Task: estimate the SCAN result for trigonal ordered Ta₀.₅Nb₀.₅N [P321, trigonal].
Answer: calculated band gap 0.00 eV

Q: What does PBE give for a L10-ordered MnGa(110) slab (15.3 Å film)?
A: The calculated band gap is 0.00 eV.

Q: What does LDA give for In6P3Sb2As [Cm]?
A: The calculated band gap is 0.00 eV.

Task: estimate the PBEsol result for a rhombohedral NbMn(101̄0) slab [R3̄m, rhombohedral] (6.0 Å film) (remark: doubtful).
Answer: calculated band gap 0.00 eV

Q: What does PBE give for a NiAs-type TiS(101̄0) slab (11.3 Å film)?
A: The calculated band gap is 0.00 eV.

Q: What does PBEsol give for orthorhombic Ru₅Pt [Pmmn, orthorhombic]?
A: The calculated band gap is 0.00 eV.

Q: What does HSE06 give for a trigonal BeZnO₂(112̄0) slab [P3m1, trigonal] (8.9 Å film)?
A: The calculated band gap is 4.08 eV.

Experimentally, bulk ZrSiO4 (body-centred tetragonal, I41/amd) has a band gap of 6.5 eV (approximate experimental value).
Task: estimate the HSE06@PBE result for a zircon-type ZrSiO₄(110) slab (9.3 Å film).
Answer: calculated band gap 6.53 eV